Computed values

- elementary step Si3H8* → SiH3SiHSiH3* + H* on the Si termination of tetragonal MoSi2(112) at 5.6 nm⁻² I precoverage, simulation cell of 1.24 nm² in the surface plane: rev-vdW-DF2 (remark: the barrier may be far too high, as the path may not begin at the reactant's lowest pose; the surface itself rearranges; the layer rearranges into a higher form than its reference, and a lower one may exist; the search may have missed a lower arrangement of the layer) Si-H distance in the transition state (breaking bond) 1.95 Å, magnitude of the transition state's imaginary frequency (rigid slab) 450 cm-1, net Bader charge on the adsorbate in the transition state -0.28 e, zero-point correction to the forward barrier -0.11 eV
- cleavage of SiH2I2* into SiHI2* and H* on the (100) face of Co/Si-terminated CoSi predosed with 1.3 iPr-amd per square nanometre, 1.56 nm² cell, iPr-amd: N,N'-diisopropylacetamidinate: rev-vdW-DF2 Si-H distance in the transition state (breaking bond) 2.61 Å, magnitude of the transition state's imaginary frequency (rigid slab) 410 cm-1, net Bader charge on the adsorbate in the transition state -0.39 e, zero-point correction to the forward barrier -0.06 eV